DFT results

crystal, symmetry, theory, average volume per atom [Å³/atom]
LuScLa₂O₆, No. 6, DFT-PBE, 14.7